{"compound": "titanium-doped HfO₂ in the polar Pca2_1 phase, Ti on 12.5% of cation sites", "system": "one Hf₂₈Ti₄O₆₄ quasi-random supercell as a single-domain (001) film, equibiaxial strain of 0%, Voigt axes set with 1 on the long axis and 3 on the polarization vector counted from the fluorite structure", "method": "r²SCAN+rVV10", "remark": "not checked against measurements", "piezoelectric coefficient e33 [C/m²]": -1.89, "piezoelectric coefficient e31 [C/m²]": -3.06, "piezoelectric coefficient e32 [C/m²]": -2.14, "piezoelectric coefficient e15 [C/m²]": -0.51, "piezoelectric coefficient e24 [C/m²]": 0.67}